Cr<sub>4</sub>Al<sub>23</sub> (P6<sub>3</sub>/mmc, hexagonal) by hybrid DFT (HSE06) → calculated band gap 0.00 eV
Pd<sub>2</sub>AuCuSn<sub>4</sub> (P-3m1, trigonal) by hybrid DFT (HSE06) (remark: doubtful) → density of states within about 0.2 eV of the Fermi level 0.301 states/eV per atom
Zn<sub>3</sub>Se<sub>2</sub>Te (I-4m2, tetragonal) by LAK → calculated band gap 1.72 eV
Zr<sub>2</sub>Pt<sub>2</sub>GaAl (P-6m2, hexagonal), +6.75% [1-100]/[0001] shear strain by hybrid DFT (HSE06) → density of states within about 0.2 eV of the Fermi level 0.466 states/eV per atom
RhSn (R-3m, rhombohedral) by DFT (r2SCAN) → density of states within about 0.2 eV of the Fermi level 0.407 states/eV per atom, mean Fermi velocity 7.774 10⁵ m/s, energy relative to the P213 structure 193.0 meV/atom
Cs<sub>2</sub>N<sub>3</sub>I (P4/mbm, tetragonal) by DFT-LDA (remark: doubtful) → electron effective mass 0.68 electron masses
LiGeBiTe<sub>3</sub> (P3m1, trigonal) by hybrid DFT (HSE06) → elastic constant C33 46.14 GPa, elastic constant C44 8.04 GPa, Poisson's ratio (Hill average) 0.302, longitudinal speed of sound in a polycrystal 2.853 km/s, transverse speed of sound in a polycrystal 1.518 km/s, elastic Debye temperature 164.9 K
Ti<sub>5</sub>NbIr<sub>6</sub> (Immm, orthorhombic) by DFT (PBEsol) (remark: without LO-TO splitting) → highest zone-center phonon 323 cm⁻¹
Cd2Pb3SnS6 (P3m1) by vdW-DF2 → calculated smallest direct gap 0.802 eV
Ir<sub>2</sub>AgRh<sub>3</sub>Ni<sub>2</sub>Al<sub>8</sub> (Amm2, orthorhombic) by r2SCAN+rVV10 → density of states within about 0.4 eV of the Fermi level 0.375 states/eV per atom
Sn4Ta4TeSe3 (I4mm) by BEEF-vdW → density of states within about 0.4 eV of the Fermi level 0.432 states/eV per atom
Ir5Au (Cmmm), -1% biaxial strain in the (100) plane by CHGNet 0.3.0 (machine-learned potential) → energy relative to the unstrained cell 1.632 meV/atom, mean in-plane stress, positive in tension -1.740 GPa